With HSE12s, we obtain for a Ru dopant on a Rh site (Ru$_{\mathrm{Rh}}$) in Co$_4$Rh in P$\bar{6}$m2 (25% Ru-doped) (remark: doubtful: the cell isn't fully relaxed) a density of states within about 0.4 eV of the Fermi level of 0.290 states/eV per atom, a spin polarisation near the Fermi level of -8.65 %, a net spin moment of the cell of 38.4 μB and a largest spin moment on one atom of 2.539 μB.
With optPBE-vdW, we obtain for the (10-11) surface of D019 Fe3Ge in P63/mmc (6.0 Å film) a density of states within about 0.2 eV of the Fermi level of 1.049 states/eV per atom, a spin polarisation near the Fermi level of -25.12 % and a largest spin moment on one atom of 2.359 μB.